Al4SbAs3 in Amm2 by SevenNet-l3i5 (machine-learned potential) -> formation energy -0.4 eV per atom
strontium manganese silicide (SrMnSi2) in I4/mmm by DFT (PBE) -> calculated bandgap energy 0.0 eV
scandium indium nitride (ScIn7N8) in C2/m, [001] axis strained uniaxially by -3% by GFN1-xTB (tight binding) -> elastic strain energy 7.710 meV per atom, uniaxial stress (tension positive) -7.520 GPa
Mo4SSe4Te3 in P3m1, +3% biaxial strain in the (0001) plane, other dimensions held by r²SCAN+rVV10 -> elastic strain energy 23.56 meV per atom, ⟨σ_∥⟩ (tension positive) 5.396 GPa
K2ClBr in R-3m, (0001) in-plane biaxial strain of -1% by MACE-MPA-0+D3(BJ) (machine-learned potential) (remark: without LO-TO splitting) -> ω_max(Γ) 153 cm^-1
barium calcium tungsten oxide in I4/m by DFT (PBEsol) -> lowest zone-center optical phonon frequency (negative if imaginary) 40.71 cm^-1, average high-frequency dielectric constant 4.585, n_avg (long-wavelength limit, mean over directions) 2.141, extraordinary minus ordinary refractive index 0.018
barium zirconium tin oxide (Ba2ZrSnO6) in Fm-3m, [111] axis strained uniaxially by -0.75% by PET-OMAD-S (machine-learned potential) -> volume per atom 14 Å³/atom
Mg2CdZnSe4 in P4mm by MACE-MPA-0 (machine-learned potential) -> lowest zone-center optical phonon frequency (negative if imaginary) -47.86 cm^-1
indium scandium aluminum nitride (In3ScAl2N6) in P31m by r2SCAN meta-GGA -> reciprocal of the direction-averaged inverse hole effective mass 0.617 m_0, G_Hill 69.26 GPa, Young's modulus (Voigt–Reuss–Hill average) 181.8 GPa, C11 257.5 GPa, C12 124.4 GPa
barium ferroniobate in P4/mmm, starting from the Amm2 structure by DFT-LDA -> D(E) averaged from about 0.2 eV below to about 0.2 eV above E_F 0.262 states/eV per atom, spin polarization around the Fermi energy -42.85 %, largest local magnetic moment (spin contribution) 3.319 μB, energy per atom referenced to the P4/mmm structure 0.00 meV per atom
TaVS2Se2 in P3m1 by DFT-LDA -> magnetic moment 0.1 μ_B/atom
intermetallic Li3Zn in Fm-3m by DFT-LDA -> volume per atom 15 Å³/atom